r2SCAN predicts that a (100)-oriented slab of intermetallic NbPd8 (about 8 Å thick ({110} on the underlying cubic axes)) has a density of electronic states g(E) within roughly 0.2 eV on either side of the Fermi level of 0.990 states/eV per atom.
PBEsol gives intermetallic Cu4Al3 in R3m, no. 160 a density of electronic states g(E) within roughly 0.2 eV on either side of the Fermi level of 0.235 states/eV per atom.
HSE06+D3(BJ) gives a two-dimensional crystal of niobium molybdenum selenide (NbMoSe4) in C2/m, no. 12 (1 layer) a density of electronic states g(E) within roughly 0.2 eV on either side of the Fermi level of 0.393 states/eV per atom.
r2SCAN gives a (010)-oriented slab of lanthanum silver silicide (La2AgSi) (about 9 Å thick (on the ordered crystal's own axes), with Au for the outermost Ag) a density of electronic states g(E) within roughly 0.2 eV on either side of the Fermi level of 1.008 states/eV per atom.
HSE12s gives the (100) surface of Y5SnS4 in I4/m (13.3 Å film) (remark: doubtful) a density of electronic states g(E) within roughly 0.2 eV on either side of the Fermi level of 0.422 states/eV per atom.
HSE06 predicts that a (010) slab of intermetallic Zr4Co in Ibam, no. 72 (12.6 Å film) has a density of electronic states g(E) within roughly 0.2 eV on either side of the Fermi level of 0.732 states/eV per atom.
PBEsol predicts that barium iron phosphide (BaFeP) in P4/nmm, no. 129 has a density of electronic states g(E) within roughly 0.2 eV on either side of the Fermi level of 0.809 states/eV per atom, a modulus of rigidity (Hill average) of 18.24 GPa, an E_Hill of 47.09 GPa, a C11 of 125.5 GPa, a C12 of 20.19 GPa and a C13 of 15.08 GPa.
HSE12s gives a (110) slab of intermetallic MnCo2Al3 in P4/mmm, no. 123 (4.0 Å film) a density of electronic states g(E) within roughly 0.2 eV on either side of the Fermi level of 0.232 states/eV per atom, a spin polarisation near the Fermi level of -9.66 % and a largest on-site spin moment of 4.181 μ_B.
HSE06 predicts that a (001) slab of scandium iridium oxide (Sc2IrO6) in P4_2/mnm, no. 136 (9.3 Å film) has a density of electronic states g(E) within roughly 0.2 eV on either side of the Fermi level of 0.285 states/eV per atom.
HSE06 predicts that intermetallic GaBi2 in I4/mmm, no. 139 has a density of electronic states g(E) within roughly 0.2 eV on either side of the Fermi level of 0.381 states/eV per atom and a ⟨vF⟩ of 12.18 10⁵ m/s.
PBEsol gives a (010) slab of intermetallic CaIrGaSn in Cmc2_1, no. 36 (10.5 Å film) (remark: doubtful) a density of electronic states g(E) within roughly 0.2 eV on either side of the Fermi level of 0.522 states/eV per atom.
r²SCAN+SOC gives intermetallic Mg2LaZn2 in I4/mmm, no. 139 a density of electronic states g(E) within roughly 0.2 eV on either side of the Fermi level of 0.778 states/eV per atom.